CsK2Br3 (P-3m1, No. 164) by DFT-LDA → hole mass (harmonic mean over directions) 1.418 m_e
BaMg2N2O8 (P-3, No. 147) by r2SCAN meta-GGA (remark: doubtful) → hole mass (harmonic mean over directions) 6.163 m_e
In4AlP3As2 (I-4m2, No. 119) by SG4 → hole mass (harmonic mean over directions) 0.121 m_e
ScBiGa4Al2N8 (Pm, No. 6) by rSCAN → hole mass (harmonic mean over directions) 0.815 m_e
Li2MgZrSe2S2 (P2/m, No. 10) by HSE06 hybrid DFT → hole mass (harmonic mean over directions) 0.507 m_e
half-Heusler ZrNiGe by r²SCAN+rVV10 → hole mass (harmonic mean over directions) 0.540 m_e
Rb2CdF4 (I4/mmm, No. 139) by r2SCAN meta-GGA → hole mass (harmonic mean over directions) 1.006 m_e
ZnHfN2 (I-42d, No. 122) by EV93 (remark: doubtful) → hole mass (harmonic mean over directions) 1.466 m_e
U2S3OCl4 (R3m) by HSE06+D3(BJ) → hole mass (harmonic mean over directions) 3.605 m_e, shear modulus (Hill average) 17.12 GPa, Young's modulus (Hill average) 41.58 GPa, highest zone-centre vibration of the computed cell 1006 cm⁻¹, Poisson's ratio (Hill average) 0.214
Li4CaSb2 (R-3m, No. 166) by GGA-PBEsol → hole mass (harmonic mean over directions) 0.266 m_e, shear modulus (Hill average) 28.04 GPa, Young's modulus (Hill average) 65.78 GPa, elastic constant C11 83.46 GPa, elastic constant C12 13.72 GPa
BaSr2Pb2Nb4O15 (P3m1, No. 156) by r2SCAN meta-GGA → hole mass (harmonic mean over directions) 1.756 m_e
Ca2SnS2O2 (Pbam, No. 55) by r2SCAN meta-GGA → hole mass (harmonic mean over directions) 1.225 m_e